DFT results

Q: What does r2SCAN give for LaBi3Fe4O12 (Pm)?
A: The ΔE$_f$ is -1.78 eV/atom.